DFT-r2SCAN run on Zn4SSe2Te [No. 38], V_Zn (q = 0) (next to 2 Se and 2 Te), 32-atom cell finished: average outward breathing displacement of the defect's nearest neighbours = -0.237 angstrom, maximum host-atom displacement = 0.365 angstrom
DFT-r2SCAN run on Hg7SeTe6 [No. 8], V_Te (q = 0) (site 1 of 6), 42-atom cell finished: average outward breathing displacement of the defect's nearest neighbours = -0.119 angstrom, maximum host-atom displacement = 0.951 angstrom
DFT-HSE06 run on L21 TiPd2Al(110), 6.6 Å film (remark: doubtful) finished: DOS within ~0.2 eV of EF = 0.342 states/eV per atom
DFT-r2SCAN run on FrNa2Cu3P2 [No. 166], Ba_Fr, 1 in 4 finished: unit-cell edge length a = 5.303 angstrom, cell length c = 21.37 angstrom, ⟨d⟩ from the doped site to its 18 NNs = 3.694 angstrom, ΔV_atom/V_atom = -8.438 %